According to r²SCAN, CaNd6Se8 (Fm-3m) has a ρ of 6.06 g/cm³, an E$_{compound}$ − E$_{competing}$ phases of 2 meV/atom and a total DOS at the Fermi energy of 0.23 per eV per atom. At the r²SCAN level, Zn$_5$Se$_4$S (No. 160) shows a ρ of 5.07 g/cm³, an E$_{compound}$ − E$_{competing}$ phases of 8 meV/atom and a cohesion energy of 2.90 eV atom⁻¹. According to r²SCAN, HgNa$_2$F$_6$ (No. 58) has a ρ of 4.20 g/cm³, an E$_{compound}$ − E$_{competing}$ phases of 20 meV/atom and a cohesion energy of 2.79 eV atom⁻¹. According to r²SCAN+rVV10, MgGa2SnAs4 (I-42m) has a ρ of 4.87 g/cm³, an E$_{compound}$ − E$_{competing}$ phases of 24 meV/atom and a cohesion energy of 3.35 eV atom⁻¹.